rev-vdW-DF2 run on an adlayer of NO on Si/Ti-terminated Ti5Si3(0001), 1.44 nm² cell (remark: the program warned about an electronic state) finished: surface work function at 6.9 adsorbates/nm² = 6.10 eV, average Bader charge per adsorbate at a coverage of 6.9 nm⁻² = -1.60 e
RPBE//r2SCAN+rVV10 run on initially bare Ir(100), after adsorbing 0.9 N per nm², 1.18 nm² cell (remark: r2SCAN+rVV10 missed its lab check on level shifts) finished: electron work function = 5.40 eV, ΔΦ relative to the unmodified surface = 0.00 eV
r2SCAN+rVV10 run on single In adatom on free-standing pristine graphene under 4% biaxial tensile strain, where it lands, in a periodic sheet of 72 atoms finished: work function of the atom-bearing side = 3.49 eV
rev-vdW-DF2//r2SCAN+rVV10 run on rearranged bare C54-TiSi2(001) carrying 5.1 adsorbed I per nm², 1.57 nm² cell (remark: a rebuilt layer, which a real surface needn't reach) finished: electron work function = 5.37 eV, ΔΦ relative to the unmodified surface = 0.79 eV